Calculated properties

Compound & Space group & Theory & Largest minus smallest principal plasma frequency [eV] \\
\hline
Li4ZnSi2 & R-3m, #166 & derived from a sum over the Fermi surface (r2SCAN on LDA's structure, without spin-orbit coupling) & 3.54 \\
SrTe2I & Cmcm, #63 & r2SCAN+rVV10 & 7.31 \\
Ca3Pd2H7 & I4/mmm & DFT-PBEsol & 4.81 \\
LaCu4PO & Cmcm, #63 & r2SCAN+rVV10 & 4.42 \\
Nd2SbTe3 & P2_1/m, #11 & r2SCAN+rVV10 & 4.73 \\
NaSr2Sn3 & Cmcm, #63 & r2SCAN+rVV10 & 2.78 \\
Hf2In3CCl2 & P-3m1, #164 & r2SCAN+rVV10 & 5.73 \\
CaTe2Br & Cmcm, #63 & r2SCAN+rVV10 & 7.92 \\